Computed values

At the r²SCAN level, Bi6Se4S2Te3 [P-1] shows a direction-averaged hole mass mh (harmonic mean) of 0.749 m₀.
At the revTPSS level, AgCd2BSe4 [I-4] shows a direction-averaged hole mass mh (harmonic mean) of 0.204 m₀.
At the HSE06 level, Cu2SiSe2S [Cmc21] shows a direction-averaged hole mass mh (harmonic mean) of 0.660 m₀ and an energy of mixing ΔE_mix (reference states: Cu2SiS3 and Cu2SiSe3, both in space group Cmc21) of 13.7 meV atom⁻¹.
According to TASK, ordered Cd0.75Zn0.25Te [Cm, no. 8] has a direction-averaged hole mass mh (harmonic mean) of 0.339 m₀.